Calculated properties

Zn3InAlTe6 (R3) | HSE06 | theoretical energy gap 1.93 eV
Au6InAl (P4/mmm) | MACE-MPA-0 (machine-learned potential) | wavenumber of the lowest-lying optical phonon at the Brillouin zone centre (negative if imaginary) 34.15 cm^-1
Co4Mn3 (R-3m) | r2SCAN | E_f 0.45 eV atom⁻¹
In4PAs2Sb (P-4m2) | HSE06 | theoretical direct band gap 0.337 eV